First-principles data

Within r2SCAN with semicore states, an O atom (bonded to 2 In, 1 Ga and 1 Zn at 1.88 to 2.32 Å) in amorphous InGaZnO4 (cooled at 3 K/ps) (defect-free, quenched sample 4) (remark: such values missed their lab check; a learned potential made the glass; the sign means little, as η is near 1) is found to have a NQCC C_Q for ¹⁷O of -3.20 MHz.